compound & case & functional & remark & result \\
\hline
bcc W(110)–bcc Ta(110)–bcc W(110) double-interface system with 4 Ta planes & stacking listed from the bottom, up to 2.7% strain, close-packed rows aligned & PBEsol & the same calculation in r2SCAN missed its lab check; an idealized interface & interfacial adhesion energy between the Ta and the upper W 6.54 J m⁻² \\
near-interface Si dangling-bond defect backed by one N and two C at nitrided SiO$_2$ on 4H-SiC(11$\bar{2}$0) & 0.6 Å into the 4H-SiC from interface 1, total charge 0, reaction: Si-H + HF → Si-F + H2 & HISS & one path at one site in one model; an end point may not be fully relaxed; not checked against measurements & reactant-state energy measured from the neutral passivated site and a gas-phase HF molecule at infinite separation 0.21 eV; energy of the activated complex (ref. charge-neutral passivated site alone and free HF) 1.61 eV; energy of the separated products relative to the separated reactants -1.28 eV \\
InP(100)-(2×2), ending in P dimers with one H each & etch step *PH + HF(g) → F (on 2 In) + *PH-H (HF splitting its H-F bond), surface area of 1.39 nm² per cell & HSE06-D3(BJ)//r2SCAN+rVV10 & not checked against measurements & reaction barrier with respect to the adsorbed reactant 0.73 eV; transition-state energy relative to the separated reactants 0.38 eV; barrier height for the reverse reaction 0.73 eV \\
an O vacancy with added N near the interface of amorphous Al2O3 on amorphous InGa3Zn2O8 & 1.1 Å into the amorphous InGa3Zn2O8 from interface 1 & TASK & one site in one model; includes a wider rearrangement of the stack; an unsure charge correction; its depth differs with its charge; the same calculation in HSE06 missed its lab check & (+4/+2) charge transition level above the VBM of amorphous InGa$_3$Zn$_2$O$_8$ 1.01 eV \\
tetragonal (P42/nmc) HfO2 with Ti on 18.8% of the cation sites & stress-free, one quasi-random Hf26Ti6O64 cell & HSE06 on r2SCAN+rVV10 geometries & not checked against measurements; the tetragonal cell is distorted, and is tetragonal only on average & calculated energy band gap (counting any defect levels) 4.72 eV \\
gas-phase dissociation AlMe(OMe) → Al(OMe) + CH3 & - & B2GP-PLYP-D3(BJ)//ωB97X-D3(BJ) & not checked against measurements & ΔE$_{diss}$(0 K) 1.35 eV \\
gas-phase reaction InMe2(OiPr) + H2O → InMe2(OH) + iPrOH & - & r2SCAN-D4//PBE0-D3(BJ) & not checked against measurements & molar enthalpy of reaction, Δ_rH_m, at 298 K 1.9 kJ/mol \\
amorphous Ga-Zn oxide (Ga:Zn = 1:5) & Zn atom (neighbours O at 1.94, 2.10 and 2.13 Å; H at 1.68 Å; nearest metal Zn at 2.71 Å; 1.68 Å from the defect) at interstitial H (charge -1; as H on metal; nearest metals Zn at 1.7 Å, Zn at 2.0 Å, Zn at 2.2 Å, Zn at 3.0 Å and Ga at 3.2 Å) & r2SCAN ΔSCF & not checked against measurements; a learned potential made the glass; usually not the lowest form at this charge; without the cell's charged background, about 0.2 eV higher per unit of positive charge & ΔE$_B$(Zn 2p) with respect to the pristine-film Zn average 0.03 eV \\
fluorinated monoclinic HfO$_2$($\bar{1}$11) at a coverage of 18.3 F nm⁻² & one impact of a neutral 5 eV H atom, incident along the normal, aimed at a point 0.1 Å from the highest Hf atom, on a line that passes 0.54 Å from F 1.8 Å above the top and 0.10 Å from Hf at the top, slab at 0 K, depths below the host's highest atom, negative above it & r2SCAN molecular dynamics & one trajectory, not a mean & nearest-neighbor distance of the projectile at t = 0.3 fs 2.81 angstrom; nearest-neighbor distance of the projectile at t = 2.3 fs 2.20 angstrom; nearest-neighbor distance of the projectile at t = 4.4 fs 1.60 angstrom; nearest-neighbor distance of the projectile at t = 6.6 fs 1.05 angstrom; nearest-neighbor distance of the projectile at t = 8.4 fs 0.77 angstrom; nearest-neighbor distance of the projectile at t = 9.3 fs 0.83 angstrom \\
Pd_6 on clean α-Al$_2$O$_3$(0001) & best structure from the search, no reaction with the substrate & rev-vdW-DF2 & the same calculation in r2SCAN+rVV10 missed its lab check & binding energy per atom relative to isolated adatoms (positive = bound) 1.03 eV; dissociation energy for loss of one atom as an isolated adatom 1.49 eV; per-atom energy with the bulk metal as zero 1.38 eV; binding energy per atom relative to free atoms (positive = bound) 2.64 eV; ΔE of fission into supported clusters of size 4 and 2 1.84 eV; ΔE of fission into supported clusters of size 3 and 3 2.56 eV \\
HfO$_2$ with the monoclinic P21/c structure and 6.25% cationic substitution by Ti & coherent with the (111) plane of the polar phase at 0% biaxial strain, in its own most stable orientation, one SQS supercell (Hf$_{30}$Ti$_2$O$_{64}$) & LDA & not checked against measurements & direction-averaged clamped-strain static permittivity 23.9; clamped static ε$_⊥$, with the long axis at approx. 55° and the twofold axis at approx. 55° to the film normal and the normal within its acute angle 20.7; mean optical dielectric constant 5.08; smallest principal component of the clamped static dielectric tensor 16.1; intermediate principal value of the clamped static dielectric tensor 22.9; largest principal static relative permittivity ε^S 32.9 \\
gas-phase ligand exchange Zn(CH3)2 + Zn(C2H5)2 → Zn(C2H5)(CH3) + Zn(C2H5)(CH3) & - & transition-state theory with Eckart tunneling on ωB97M-V//ωB97X-D3(BJ) & not checked against measurements & log₁₀ of the rate coefficient in cm³ molecule⁻¹ s⁻¹ at 100 °C in the high-pressure limit -16.9; log₁₀ of the rate coefficient in cm³ molecule⁻¹ s⁻¹ at 200 °C in the high-pressure limit -16.4; log₁₀ of the rate coefficient in cm³ molecule⁻¹ s⁻¹ at 300 °C in the high-pressure limit -16.1; log₁₀ of the rate coefficient in cm³ molecule⁻¹ s⁻¹ at 400 °C in the high-pressure limit -15.8 \\
amorphous phosphosilicate with a 1:8 phosphorus-to-silicon atom ratio (represented by Si$_{32}$P$_4$O$_{74}$) & reaction Si-O + NH3 → Si-NH2 + H-O of one molecule with one Si-O bond, attack at the Si of one SiO4 unit, 1.62 Å bond taken as typical, leaving O shared by 2 Si with a bridging angle of 131° & r2SCAN on r2SCAN+rVV10 geometries & not checked against measurements; the glass is a bond-switching model & energy of the molecular precursor state relative to the gas-phase molecule plus the empty glass -0.03 eV \\
intermediate in the aqueous cleavage of the Si-O bond of Si(OH)2F-OSiH3 (a cluster model of SiO2) by OH⁻ with N(CH3)4⁺ & 3 further explicit waters, etchant at 1 mol/L, its parts already together, associative path; at this point: adduct & B3LYP-D4/C-PCM & - & length of the Si–O bond to the leaving group 1.740 angstrom \\
gas-phase reaction Nb(NEt2)5 + NH3 → Nb(NH2)(NEt2)4 + HNEt2 & - & PBE0-D3(BJ) & not checked against measurements & molar enthalpy of reaction, Δ_rH_m, at 298 K -18.2 kJ/mol; reaction entropy at a temperature of 298 K and a pressure of 1 bar 62 J/(mol K) \\
reaction Rh(C2H4)2Cp(g) + 49/4 O2(g) → Rh(s) + 9 CO2(g) + 13/2 H2O(g) & - & r2SCAN+rVV10//rev-vdW-DF2 & this method missed its lab check, putting depositions too far uphill & reaction energy without zero-point or thermal corrections -51.45 eV; Δ$_r$G at 200 °C, p$_i$ = 1 bar for every gas -52.29 eV; Δ$_r$G at 300 °C, p$_i$ = 1 bar for every gas -52.54 eV; Δ$_r$G at 400 °C, p$_i$ = 1 bar for every gas -52.79 eV \\